{"formula": "diamond cubic silicon", "sg": "Fd-3m, cubic", "case": "substitutional sulfur atom neighboring a substitutional antimony atom, charge +1, atom: Sb with 3 Si at 2.55 Å and 1 S at 3.23 Å, part of the defect", "xc": "PBEsol ΔSCF on r2SCAN geometries", "remark": "such values missed their lab check, which had only other elements; one k-point can split like atoms by about 0.3 eV", "Sb 3d core-level shift with respect to Sb_Si in the +1 charge state [eV]": -0.85}
{"formula": "α-aluminum oxide", "case": "antimony replacing aluminum, charge -2, atom: Sb with 3 O at 2.10 Å, part of the defect", "xc": "PBEsol ΔSCF on r2SCAN geometries", "remark": "such values missed their lab check, which had only other elements", "Sb 3d core-level shift with respect to Sb_Al in the +2 charge state [eV]": -5.61}